Within HSE06, substitutional Nb on the W site next to S vacancy in freestanding 2H-WS2 monolayer (remark: such sites, shapes and spins missed their lab check) is found to have a distance from Nb to the nearest S atom, charge state q = +1 of 2.42 Å, a Bader charge of the Nb atom in charge state +1 of 1.54 e, a N_↑ − N_↓ (q = 0) of 1 μB, a distance from Nb to the nearest S atom, charge state q = 0 of 2.42 Å, a Bader charge of the Nb atom in charge state 0 of 1.55 e and a N_↑ − N_↓ (q = -1) of 0.0 μB.